DFT results

Crystal & Space group & System & Method & Remark & Result \\
\hline
t-ZrO2 (P42/nmc) & - & polar-phase (101) in-plane lattice, ε∥ = +1%, this phase in its lowest-energy epitaxial orientation & r²SCAN+rVV10 & - & Zr effective coordination number 6.5; average bond distance of Zr to its bonded neighbors 2.154 Å; O effective coordination number 3.3; average bond distance of O to its bonded neighbors 2.154 Å \\
cation-deficient wurtzite Zn0.67Mg0.33O with 4.17% of cation sites vacant to compensate Hf on 4.17% of cation sites & - & unstressed, disorder represented by a single Zn28Mg16Hf2O48 quasirandom cell & LDA & not checked against measurements & cell parameter a 3.256 Å; c-axis lattice parameter 4.953 Å \\
hydrogen atom occupying an interstitial hole at the (101) twin grain boundary in MnP-type NiSi & - & solute concentration at the boundary of 1 atom/1.01 nm² & r2SCAN & not checked against measurements; the fracture surfaces are metastable & ΔW_sep per solute atom (Rice-Wang), as-cleaved solute site, negative for embrittlement -0.53 eV; change in the Griffith work of interfacial separation due to the solute (solute left at the site where cleavage finds it) -0.08 J m⁻²; interstitial free-surface segregation energy relative to bulk NiSi, solute left where the cleavage places it (negative when bound) -1.31 eV \\
freestanding HfO2 membrane with (001) faces and 6 cation layers, derived from the polar oIII polymorph (Pca2_1) & - & c as the polar axis, uptake of 3 H2O per surface plus transfer of 1 H⁺ from the positive to the negative surface, cell area 26 Å² & one-shot HSE06 on r²SCAN+rVV10 orbitals and geometries & not checked against measurements; some molecules are loosely bound and turn easily; sensitive to the arrangement of H; the k-mesh can miss a band edge & ionization potential of the positively poled surface 7.14 eV; IP (P⁻ surface) 6.02 eV \\
outward migration of hydrogen at Nb(110) & - & areal density 1.6 H atoms/nm², from the strongest binding site no more than 2.15 Å below the surface to the strongest one on it, ignoring tunnelling & rev-vdW-DF2 + harmonic transition-state theory & - & log10 of the rate coefficient in 1/s at 200 °C 11.3; log10 of the rate coefficient in 1/s at 300 °C 11.7; log10 of the rate coefficient in 1/s at 400 °C 11.9 \\
SnCl4 adsorbed on bare Si(100), with buckled dimers (p(2×2)) & - & coverage 0.85 per nm², intact & r²SCAN+rVV10 & partly dissociated, with a bond stretched by over 18%; at best metastable, as a reacted form is lower in r2SCAN+rVV10 & deformation energy of the substrate 1.24 eV; adsorbate deformation energy 5.77 eV; E_int between the deformed adsorbate and surface -11.36 eV; nonlocal vdW term of the adsorption energy -0.53 eV; zero-point energy change upon adsorption (ΔZPE) 0.00 eV; highest-frequency harmonic mode of the adsorbate 432 cm^-1 \\
gas-phase reaction Al(CH3CH(CH2)CH3)2(EtCp) → Al(CH3CH(CH2)CH3)(EtCp) + CH3CH(CH2)CH3 & - & - & ωB97M-V//PBE0-D3(BJ) & not checked against measurements & enthalpy of reaction at 298 K 322.0 kJ mol⁻¹ \\
CH2C(CH2)NC(CH3)NCCH2 on Ni-terminated δ-Ni2Si(100), indexed with b < a < c & - & - & rev-vdW-DF2 & - & minimum bond length from adsorbed-species carbon to surface nickel 1.91 Å; minimum bond length from adsorbed-species nitrogen to surface silicon 1.87 Å; minimum bond length from adsorbed-species nitrogen to surface nickel 1.94 Å; longest C-C bond length in the adsorbate 1.50 Å; longest C–N bond in the adsorbed species 1.43 Å \\
one Cu atom on suspended single-layer 1T-HfS2 with a closest-spaced pair of V_S, one per face & - & at the relaxed adatom position & r²SCAN+rVV10 & this method missed its lab check & distance from the sheet's mid-plane 1.13 Å \\
bare Mo(110) surface & - & reaction MoCl5 → MoCl5* (between the inhibitors) at a full inhibitor layer of 1-hexyne (bound by BuCCH → C6H9* + ½ H2; 5.9 per nm²), less one molecule per cell,, 1.54 nm² periodic slab model & r²SCAN+rVV10 & not checked against measurements; the adsorbed precursor is ionized, so this holds only at about one per cell; the top may be a constrained point on the way into the layer & reaction barrier from the adsorbed state 0.58 eV \\
Mn-doped polar orthorhombic ZrO2 (Pca2₁) with Mn on 3.12% of cation sites and charge-compensating vacancies on 1.56% of O sites & - & unstressed, a single quasi-random Zr31MnO63 supercell, uniform P reversal in which polar and spacer layers trade places & LDA & not checked against measurements & ferroelectric switching barrier 39.9 meV per formula unit; total energy change on polarization reversal with the dopant configuration frozen 19.7 meV per formula unit; Psp (half the switching charge along c) 53.0 μC/cm2 \\
(110) silicon with HfO2 over an interlayer of SiO2 & - & Si dangling bond (backed by three Si, a centre of the Pb family) (charge 0; spin moment 1 μB; 0.8 Å into the Si from the Si/SiO2 interface at the channel's upper face; nearest its centre are Si at 0.0 Å, Si at 2.3 Å and Si at 2.3 Å) in a stack & PBEsol on HSE06 geometries & atoms' shifts narrowly missed their lab check; one small model of the interface & defect-induced initial-state Si 2p core-level shift for one atom 0.0 Å from the defect center 0.14 eV; initial-state contribution to the defect-induced Si 2p binding-energy shift ΔEB, averaged over 3 atoms at a distance of 2.3 Å from the defect center 0.02 eV; defect-induced initial-state O 1s core-level shift for one atom 3.2 Å from the defect center 0.00 eV; defect-induced initial-state O 1s core-level shift for one atom 3.3 Å from the defect center 0.00 eV; defect-induced initial-state Si 2p core-level shift for one atom 3.6 Å from the defect center 0.03 eV; initial-state contribution to the defect-induced O 1s binding-energy shift ΔEB, averaged over 2 atoms at a distance of 3.7 Å from the defect center -0.01 eV \\
cyclo[CH(SiCl3)CHCHCHCH] adsorbed on Si-terminated NiSi2(111) & - & - & detailed balance with unit sticking on r²SCAN+rVV10//rev-vdW-DF2 & the same calculation in rev-vdW-DF2 missed its lab check on binding energies & log10 k_des (s⁻¹) at 200 °C 2.2; log10 k_des (s⁻¹) at 300 °C 5.1; log10 k_des (s⁻¹) at 400 °C 7.2 \\
the reaction CH3CH2C* → CH3CHC* + H* on Ru(10-11) & - & - & r²SCAN+rVV10//rev-vdW-DF2 & not checked against measurements & ΔE of reaction with adsorbates at infinite separation -0.08 eV \\
RhAl & Pm-3m & free-standing 1.46 nm diameter [100] nanowire, 38 atoms per repeat, as Al19Rh19, 300 K, current along the wire & PBEsol on rescaled r²SCAN geometries & not checked against measurements & Sharvin conductance 10.6 G₀; G_ballistic/A 0.490 ×10¹⁵ S/m²; ballistic conductance per unit area normalised by its bulk value 1.02; electrical conductivity normalized to the bulk value for the same constant relaxation time 0.820 \\
amorphous SiO2 with 4.1 OH/nm² & - & reaction [C5H9O2]* + Hf(NMe2)4 → NMe2* + [C5H9O2]Hf(NMe2)3 (Hf(NMe2)4 = tetrakis(dimethylamido)hafnium) at a full inhibitor layer of pivalic acid (bound by tBuCOOH + OH* → C5H9O2* + H2O; 2.8 per nm²), 1.45 nm² periodic slab model & HSE06-D3(BJ)//r²SCAN+rVV10 & not checked against measurements; an unconfirmed saddle; one patch of a glass that a learned potential made; the slab has a lower form & apparent barrier (transition state vs. separated reactants) 1.05 eV; reaction barrier from the adsorbed state 1.81 eV \\